Calculated properties

formula & space group & system & theory & remark & E_f [eV] \\
\hline
Ca3MnN3 & Cmcm & point defect V_Mn^{×}, 56-atom simulation cell, with respect to the elemental phases & r2SCAN & - & 5.22 \\
CaPt2B2C & I4/mmm & point defect V_B^{×}, 30-atom simulation cell, with respect to the elemental phases & PBEsol & - & 3.09 \\
Zn7S6Se & Cm & point defect S_i^{×}, 28-atom simulation cell, with respect to the elemental phases & r2SCAN+SOC & doubtful: it includes the strain energy of another functional's geometry & 2.27 \\
Ca6InO8 & Fm-3m & neutral Ca interstitial, 30-atom cell, from the pure elements & PBEsol & - & -8.21 \\
In5Ga3P6As2 & Pm & point defect V_P^{×} (site 5 of 6), 32-atom simulation cell, with respect to the elemental phases & MACE-MPA-0 (machine-learned potential) & - & 1.82 \\
Mg2MnNi3 & P6_3/mmc & point defect V_Mn^{×}, 36-atom simulation cell, with respect to the elemental phases & PBEsol & - & 1.37 \\
LuHCl & - & point defect V_H^{×} in a sheet, 24-atom simulation cell, with respect to the elemental phases & PET-OMat-S (machine-learned potential) & - & 0.97 \\
TiNb4TaC6 & P1 & point defect V_C^{×} (next to 5 Nb and 1 Ta), 36-atom simulation cell, with respect to the elemental phases & r2SCAN+SOC & doubtful: it includes the strain energy of another functional's geometry & 0.28 \\